Simulation summary

[DFT-LDA] NbYSi(1 0 0) surface [P4/nmm, tetragonal], 11.9 Å slab: calculated VBM–CBM gap = 0.00 eV